formula & space group & system & functional & remark & result \\
\hline
dried amorphous SiO2, with strained, exposed Si and 1.4 free OH per nm² & - & reaction O-H* + SiH3(NiPr2) → O-SiH3* + HNiPr2 (first ligand exchange), 1.45 nm² cell & r2SCAN+rVV10 & one patch of a glass that a learned potential made & vacuum-aligned highest occupied eigenvalue of the initial slab -8.00 eV; lowest unoccupied eigenvalue of the slab prior to the step (E$_{vac}$ = 0) -2.22 eV; outward dipole change Δμ per cell (TS − initial surface) 0.32 e Å \\
WF6 adsorbed on bare monoclinic ZrO2(001) & - & coverage 0.93 per nm², intact & ωB97M-V//r2SCAN+rVV10 & not checked against measurements; the surface is metastable, as it has a lower form; at best metastable, as a reacted form is lower in r2SCAN+rVV10; a bond of the surface opens & electronic adsorption energy ΔE$_{ads}$, exothermic negative -3.68 eV \\
amorphous In-Ga-Zn oxide (In:Ga:Zn = 4:1:1) & - & O atom (bonded to 1 In and 2 Zn; 3.09 Å from the defect) at interstitial H (charge +1; as a hydroxyl; nearest metals In at 2.5 Å, In at 2.5 Å, In at 2.8 Å, In at 3.0 Å and In at 3.3 Å) & HSE06 on r2SCAN geometries & such values missed their lab check; a learned potential made the glass & ¹⁷O QCC (C_Q) 5.63 MHz \\
bare Ru(0001) surface & - & band of the Ru-C stretch of CH bonded to two C and Ru (one mode per cell) at the reacting site after the step RuCp2 → C10H9Ru* + H* (RuCp2 dissociates at a C-H bond of a ring), 1.0 nm² cell & rev-vdW-DF2 & not checked against measurements; the product may have lower forms & infrared intensity I$_⊥$ (per cell, field perpendicular to the surface plane) 0.1 km/mol \\
Th transport along the Σ5 (001) twist grain boundary in fcc Ir & - & - & RPBE & the same calculation in r2SCAN missed its lab check & segregation energy relative to the most stable site in bulk Ir (negative = favourable) -3.25 eV \\
amorphous Ga-Zn-O with Ga:Zn = 5:1 & - & Zn atom (neighbours O at 1.95, 1.95 and 1.97 Å; H at 1.61 Å; nearest metal Ga at 2.89 Å; 1.61 Å from the defect) at interstitial H (charge -1; as H on metal; nearest metals Zn at 1.6 Å, Ga at 1.7 Å, Ga at 3.0 Å, Ga at 3.1 Å and Ga at 3.6 Å) & LAK on r2SCAN geometries & such values missed their lab check; a learned potential made the glass; usually not the lowest form at this charge & ⁶⁷Zn quadrupole coupling constant (C_Q) -14.3 MHz; EFG asymmetry parameter η 0.80 \\
the aqueous cleavage of the Si-Si bond of SiH3-SiH3 (a cluster model of silicon) by NH2O⁻ & - & 3 further explicit waters, etchant at 1 mol/L, associative path & ωB97M-V/C-PCM//B3LYP-D4 & this method missed its lab check & complexation free energy at 25 °C (reactant complex minus separated reactants) 18.5 kJ/mol; free energy of intermediate 1 (adduct) at 25 °C with respect to the separated reactants 4.1 kJ/mol; G(INT2) − G(separated reactants) at 25 °C (bond broken, new group on the center) 21.6 kJ/mol; ΔG(TS3, H transfer) vs. separated reactants at 25 °C 32.8 kJ/mol; relative free energy of the product complex (PC) at 25 °C, with the sum of the isolated reactants set to zero -83.7 kJ/mol \\
Ga vacancy with added 2 H near the interface of pseudomorphic Al0.25Ga0.75N on GaN(0001) & - & 4.2 Å into the Al0.25Ga0.75N from interface 1, the Ga face, (0001), of GaN against Al0.25Ga0.75N & r2SCAN meta-GGA & one site in one model; the defect moves or rebonds away from this site; a broken-symmetry spin state; not checked against measurements & binding energy relative to 2 free H atoms (positive if bound), Fermi level at the VBM of GaN 9.24 eV \\
SiO$_2$/Al$_{0.25}$Ga$_{0.75}$N structure with polar interfaces & - & N atom (bonded to 1 Al at 1.79 Å and 2 Ga at 1.84 to 1.85 Å; 0.0 Å from the defect's centre; 1.0 Å into the Al0.25Ga0.75N from the interface at the N face (000-1) of Al0.25Ga0.75N) at an N dangling bond (backed by two Ga and one Al) (charge -1; 1.0 Å into the Al0.25Ga0.75N from the interface at the N face (000-1) of Al0.25Ga0.75N) in a stack & r2SCAN ΔSCF on HSE06 geometries & atoms' shifts narrowly missed their lab check; one small model of the interface & N 1s core-level shift relative to the mean binding energy inside defect-free Al$_{0.25}$Ga$_{0.75}$N -1.90 eV \\
wurtzite GaN & P63mc & Sc on Ga's site next to interstitial N, charge -1, C1 symmetry, local vibrational mode: the 2nd highest of 5 & RPBE at r2SCAN's lattice & the structure may be metastable in r2SCAN & ν$_{harm}$ 800 cm⁻¹ \\
gas-phase formation of TaH$_4$I and SiH$_3$I from TaH$_3$I$_2$ and SiH$_4$ via ligand exchange & - & - & transition-state theory with Eckart tunneling on PW6B95-D3(BJ)//ωB97X-D3(BJ) & not checked against measurements & log10 rate constant (cm3 molecule-1 s-1, 100 °C, high-P limit) -25.7; log10 rate constant (cm3 molecule-1 s-1, 200 °C, high-P limit) -22.0; log10 rate constant (cm3 molecule-1 s-1, 300 °C, high-P limit) -19.6; log10 rate constant (cm3 molecule-1 s-1, 400 °C, high-P limit) -18.2 \\
amorphous mixed oxide of indium, gallium and zinc in the atomic proportions 5:1:6 & - & In atom (with a share of the trapped electrons; neighbours O at 2.07, 2.12, 2.14 and 2.16 Å; nearest metal In at 3.02 Å; 1.91 Å from the defect) at an O vacancy (charge 0; the missing O was bonded to 2 In and 2 Zn; nearest metals In at 1.8 Å, In at 1.9 Å, Zn at 2.0 Å, Zn at 2.6 Å and Ga at 3.7 Å) & LAK ΔSCF on r2SCAN geometries & not checked against measurements; a learned potential made the glass & In 3d BE shift vs. mean In BE of the defect-free film 0.08 eV \\
Pca2₁ ZrO$_2$ with Mg on 3.12% and W on 3.12% of the cation sites & - & stress-free, one quasi-random Zr30MgWO64 cell, uniform polarization reversal through the tetragonal structure & DFT (PBEsol) & the same calculation in r2SCAN+rVV10 missed its lab check; real films switch at far lower fields & intrinsic E$_c$ from the steepest slope of the path (forward) 7.2 MV/cm; intrinsic coercive field from the maximum slope of the switching path, backward 10.7 MV/cm \\
amorphous mixed oxide of indium, gallium and zinc in the atomic proportions 5:1:3 & - & Zn atom (bonded to 5 O; to 4 O without the defect; 1.55 Å from the defect) at an O vacancy with one H 3.7 Å away (charge +1; as H on metal; the missing O was bonded to 3 In and 1 Zn; the metals nearest to the vacant site are Zn at 1.6 Å, In at 2.1 Å, In at 2.6 Å, Zn at 3.0 Å and In at 3.0 Å) & r2SCAN meta-GGA & not checked against measurements; a learned potential made the glass; without the cell's charged background, about 0.2 eV higher per unit of positive charge; with the core hole its sign may differ & Zn 1s binding energy shift in the initial-state approximation, relative to the Zn mean in the pristine film -0.32 eV; initial-state Zn 1s core-level binding energy shift relative to the same atom in the defect-free structure -0.19 eV \\
ligand exchange [Nb(SO$_4$)(OH)$_3$(H$_2$O)$_2$] + HSO$_4$⁻ + H⁺ → [NbO(HSO$_4$)(SO$_4$)(H$_2$O)$_3$] + H$_2$O in water & - & ligand, in any protonation state: sulfate & ωB97M-V/SMD//B3LYP-D4 with 12 explicit outer waters & not checked against measurements, and ωB97M-V/SMD's mean absolute error on binding constants is 2.5 log units & logarithmic equilibrium constant log K at 25 °C -4.4; standard reaction free energy ΔG° at 25 °C 25.3 kJ/mol \\
hydroxylated anatase TiO2(001), with 4.7 terminal OH per nm² & - & F atom (bonded to Xe; accepting an H bond from O) of intact adsorbed XeF2, coverage 0.78 per nm² & HSE06 ΔSCF on r2SCAN+rVV10 geometries & its lab check passed, but had no case like this; the real surface's full reconstruction is left out; at best metastable, as a reacted form is lower; less sure, as electrons probably drifted into a level that the hole pulls down & binding energy E$_b$ of the fluorine 1s level with respect to the vacuum level of the surface without adsorbates (calibrated to one measured line) 690.68 eV \\
a parallel bilayer of CdI2-type ZnBr2 on HfSe2 in AbC AbC stacking & - & sites lettered from the bottom, anions in capitals, strained to a common lattice & HSE06 on r2SCAN+rVV10 geometries & not checked against measurements & computed VBM–CBM gap 1.25 eV \\
diamond cubic Si & Fd-3m & Sn on Si's site next to interstitial Ni, charge +1, spin 1/2, about Cs symmetry, nucleus: Si with 4 Si at 2.34 to 2.37 Å, 4.46 Å from the atom with the most spin, mean of 2 alike & HSE06 hybrid DFT & sensitive to the k-mesh; the isotropic part lacks core polarization & ²⁹Si A-tensor principal component of least magnitude -5.00 MHz; intermediate-magnitude principal value of the ²⁹Si hyperfine tensor -5.39 MHz; largest-magnitude principal value of the ²⁹Si hyperfine tensor -13.2 MHz \\
O vacancy with added H and OH near the interface of GeO2 on Ge(001) & - & 0.4 Å into the amorphous GeO2 from interface 1 & r2SCAN meta-GGA & one site in one model; this method missed its lab check & relaxed Ge-H bond length, charge 0 1.523 Å; harmonic Ge–H stretching wavenumber in charge state 0 2143 cm⁻¹; anharmonic ν(Ge-H), q = 0 2075 cm⁻¹; harmonic Ge–deuterium stretch wavenumber, q = 0 1526 cm⁻¹; anharmonic fundamental Ge–²H stretch wavenumber, charge state 0 1491 cm⁻¹ \\
CH$_3$CH(CH$_2$)OH(a) → CH$_3$C(CH$_2$)OH(a) + H(a) on the Pt(111) facet & - & - & optB88-vdW//rev-vdW-DF2 & the same calculation in rev-vdW-DF2 missed its lab check & E$_a$ from the adsorbed reactant 0.37 eV \\
pristine W(110) & - & surface W atom (bonded to 10 W, and to O of the adsorbate; 0.1 Å above the adsorbate-free surface's top heavy atom) beside intact adsorbed RuCpEt(CO)2, coverage 0.88 per nm² & r2SCAN on r2SCAN+rVV10 geometries & - & ground-state q$_{Bader}$(W) 0.26 e; Q$_{Bader}$ of W (final state, incl. core-hole charge) -0.30 e \\
gas-phase oxidative addition TaHCp2 + NH3 → TaH2(NH2)Cp2 & - & - & ωB97X-D3(BJ) & - & distance in the product between the formerly bonded N and H atoms 2.19 Å; BO_Mayer(N–H) of the broken bond in the product 0.00; Ta-N distance in the product (new bond) 2.07 Å; Mayer bond order of the product's new tantalum–nitrogen bond 1.16; Ta-H distance in the product (new bond) 1.76 Å; Mayer bond order of the product's new tantalum–hydrogen bond 0.89 \\
amorphous In-Zn oxide (In:Zn = 1:5) & - & In atom (bonded to 5 O and 1 H; to 5 O without the defect; 1.88 Å from the defect) at interstitial H (charge -1; as H on metal; nearest metals Zn at 1.6 Å, In at 1.9 Å, Zn at 2.2 Å, Zn at 3.1 Å and In at 3.2 Å) & r2SCAN meta-GGA & such values missed their lab check, which had only other elements; a learned potential made the glass; usually not the lowest form at this charge; includes a lasting rearrangement of the glass & ¹¹⁵In NQCC (C_Q) 153 MHz; EFG asymmetry parameter η 0.64 \\
bixbyite In2O3 & Ia-3 & Ga on In's site next to Ga on In's site, charge +1, spin 1/2, on the In site with 6 O at a mean 2.18 Å and the In site with 6 O at a mean 2.19 Å, about C1 symmetry, nucleus: Ga with 6 O at 1.97 to 2.09 Å, part of the defect, 2.08 Å from the atom with the most spin & HSE06 hybrid DFT & - & e²qQ/h for ⁶⁹Ga 13.3 MHz; EFG asymmetry parameter η 0.27; Voronoi atomic spin population ρ -0.008 electrons; s contribution to the site's PAW-sphere spin magnetisation -0.003 electrons; p-projected spin magnetization within the atom's PAW sphere -0.006 electrons; atomic d spin population ρ$_d$ (PAW sphere) -0.001 electrons \\
reaction Si2Cl6* → 2 SiCl3* on Ni-terminated δ-Ni2Si(100) (axes b < a < c) precovered with 1.9 PF3 per nm² & - & 1.05 nm² cell & optB88-vdW//rev-vdW-DF2 & not checked against measurements & reaction energy for separately adsorbed reactants and products -2.04 eV \\
amorphous mixed oxide of indium, gallium and zinc in the atomic proportions 1:3:6 & - & Zn atom (bonded to 4 O; 3.55 Å from the defect) at an O vacancy (charge 0; the missing O was bonded to 2 Ga and 2 Zn; nearest metals Ga at 1.5 Å, Zn at 1.6 Å, Zn at 2.3 Å, Ga at 2.7 Å and Ga at 3.5 Å) & LAK on r2SCAN geometries & such values missed their lab check; a learned potential made the glass; the sign means little, as η is near 1 & ⁶⁷Zn quadrupole coupling constant (C_Q) -16.1 MHz \\
c-boron nitride & - & C–H complex (C$_{B}$–H$_{i}$), charge -2 & r2SCAN meta-GGA & - & Bader charge of one N atom 2.9 Å from the defect center -2.19 e; average Bader charge of 3 N atoms 4.0 Å from the defect center -2.19 e \\
amorphous Ga$_2$O$_3$ & - & mean spectrum of 64 random O atoms, defect-free, 1 eV broadening, energy scale calibrated to ZnO's measured peak & r2SCAN with a full core hole & not checked against measurements; a learned potential made the glass & O K-edge XAS cross section at the maximum of the sole peak 1.10 Mb \\
amorphous In-Ga-O with In:Ga = 3:1 & - & O atom (bonded to 3 In; 3.39 Å from the defect) at interstitial H (charge -1; as H on metal; nearest metals Ga at 1.6 Å, In at 2.3 Å, In at 3.0 Å, Ga at 3.4 Å and In at 3.5 Å) & r2SCAN meta-GGA & not checked against measurements; a learned potential made the glass; usually not the lowest form at this charge; includes a lasting rearrangement of the glass; without the cell's charged background, about 0.2 eV higher per unit of positive charge; with the core hole its sign may differ & O 1s binding energy shift in the initial-state approximation, relative to the O mean in the pristine film -0.29 eV; initial-state O 1s core-level binding energy shift relative to the same atom in the defect-free structure -0.01 eV \\
reaction TaH2(NH2)Cp2* → TaH2Cp2* + NH2* on N-terminated ε-TaN(10-11) & - & - & r2SCAN+rVV10//rev-vdW-DF2 & the same calculation in rev-vdW-DF2 missed its lab check; the barrier may be too low, as DFT didn't follow the whole path & E$_a$ from the adsorbed reactant 1.21 eV \\
gas-phase abstraction Ir(cod)Cp + CH3 → Ir(cyclo[CH2CH2CHCHCH2CHCHCH])Cp + CH4 & - & cod: 1,5-cyclooctadiene & ωB97X-D3(BJ) & - & first product's Hirshfeld charge on iridium 0.19 e; C-H distance (new bond, second product) 1.10 Å; Mayer bond order between the newly bonded C and H atoms in the second product 1.00; C Hirshfeld charge (product 2) -0.17 e \\
hydrogenated amorphous SiC with 42 atomic percent hydrogen (simulated as Si$_{40}$C$_{44}$H$_{60}$) & - & reaction Si-CH3 + HBr → Si-Br + CH4 of one molecule with one Si-CH3 bond, at one 1.88 Å bond picked for a low transition state, with the attacked Si bonded to 4 C, and the leaving C to 3 H and 1 Si at angles of 106°, 108° and 120° to the bond & transition-state theory on r2SCAN+rVV10 & not checked against measurements; the glass is a bond-switching model; no tunnelling or back reaction & log10 of the pre-exponential factor in s⁻¹ at 25 °C, including the zero-point contribution 13.6; log10(k/s⁻¹) at 400 °C, with the molecule already next to the bond 8.0; log10 of the reaction rate per bond in s⁻¹ at 400 °C, in equilibrium with the gas at 1 bar -4.9; log10 of the pre-exponential factor in s⁻¹ at 400 °C, including the zero-point contribution 13.2; log10(k/s⁻¹) at 900 °C, with the molecule already next to the bond 10.1; log10 of the reaction rate per bond in s⁻¹ at 900 °C, in equilibrium with the gas at 1 bar -0.6 \\